| Compound | Symmetry | Case | Theory | Frequency below which heat is carried (50%) [cm-1] | Frequency below which heat is carried (90%) [cm-1] |
|---|---|---|---|---|---|
| CoGe(BO<sub>3</sub>)<sub>2</sub> | R-3 | T = 300 K | r²SCAN+U | 113 | 238 |